When the Σ5(310) symmetric tilt grain boundary of W with segregated B and C is calculated with VASP (PBEsol), the Rice–Wang embrittling potency is -0.480 eV per solute.